Simulation summary

Task: estimate the r²SCAN+rVV10 result for the (111) surface of KBaAs (F-43m) (remark: may be polar).
Answer: E_surf 0.41 J m⁻²